First-principles data

Task: estimate the r2SCAN result for Mg<sub>12</sub>RhZn<sub>6</sub> [R-3, no. 148].
Answer: interband ε2 (0.5 eV) 126, interband ε2 (0.75 eV) 85, interband ε2 (1 eV) 69, interband ε2 (1.25 eV) 53, interband ε2 (1.5 eV) 41 and interband ε2 (2 eV) 24

Task: estimate the r2SCAN result for Au<sub>3</sub>InLa [Cmcm, no. 63].
Answer: interband ε2 (3 eV) 6.8 and interband ε2 (5 eV) 6.1

Task: estimate the r2SCAN result for HfPt<sub>2</sub>Sc<sub>2</sub> [P4/mbm, no. 127].
Answer: interband ε2 (3 eV) 10 and interband ε2 (5 eV) 8.3

Task: estimate the r2SCAN result for Al<sub>4</sub>Ga<sub>2</sub>LaPt [P4/mmm, no. 123].
Answer: interband ε2 (3 eV) 17 and interband ε2 (5 eV) 8.6

Q: What does r2SCAN give for Y2NiCuC [P4/mmm]?
A: The interband ε2 (3 eV) is 8.9 and the interband ε2 (5 eV) is 6.5.

Task: estimate the r2SCAN result for Zr2GeTe [R3m].
Answer: interband ε2 (3 eV) 14 and interband ε2 (5 eV) 7.9

Q: What does r2SCAN give for FeGaNi<sub>2</sub> [P4/mmm, no. 123]?
A: The interband ε2 (3 eV) is 12 and the interband ε2 (5 eV) is 6.9.

Task: estimate the r2SCAN result for Al<sub>2</sub>MgRh<sub>4</sub>Y [P4/mmm, no. 123].
Answer: interband ε2 (3 eV) 14 and interband ε2 (5 eV) 7.8

Task: estimate the r2SCAN result for B<sub>3</sub>Rh<sub>2</sub>Sc [Cmcm, no. 63].
Answer: interband ε2 (3 eV) 17 and interband ε2 (5 eV) 9.5

Task: estimate the r2SCAN result for AcGa<sub>2</sub>Ir<sub>2</sub>Li [P-3m1, no. 164].
Answer: interband ε2 (0.5 eV) 44, interband ε2 (0.75 eV) 36, interband ε2 (1 eV) 36, interband ε2 (1.25 eV) 31, interband ε2 (1.5 eV) 27 and interband ε2 (2 eV) 22

Task: estimate the r2SCAN result for Al<sub>3</sub>In<sub>2</sub>La<sub>3</sub>Rh [P-62m, no. 189].
Answer: interband ε2 (0.5 eV) 51, interband ε2 (0.75 eV) 34, interband ε2 (1 eV) 27, interband ε2 (1.25 eV) 33, interband ε2 (1.5 eV) 23 and interband ε2 (2 eV) 20

Task: estimate the r2SCAN result for Al<sub>4</sub>LuNi [Cmcm, no. 63].
Answer: interband ε2 (0.5 eV) 58, interband ε2 (0.75 eV) 39, interband ε2 (1 eV) 34, interband ε2 (1.25 eV) 33, interband ε2 (1.5 eV) 35 and interband ε2 (2 eV) 26